First-principles data

Crystal	Space group	System	measured	Theory	Calculated smallest direct gap [eV]
Ge3SiO8	Cmmm, #65	-	-	r2SCANh	4.103
In2ScNaCl6	R3, #146	-	-	evGW@r2SCAN	6.512
zircon-type lutetium orthovanadate	-	+1% uniaxial deformation along [110]	unstrained LuVO4 (I41/amd): band gap = 3.8 eV (single crystal)	HSE	4.483
Al2Sr3As4	C2/c, #15	-	-	DD-PBE0	1.816
Sn2Hg3Cs2S8	P-1, #2	-	-	LDA (VWN)	1.552
CaSrS4	P2/c, #13	-	-	DFT-LDA	1.917
Mg2ZnCdSe4	Cm	+3% biaxial strain in the (010) plane, other dimensions held	-	HISS	2.683
CdZn3S3Se	R3m	-	-	HSE	2.322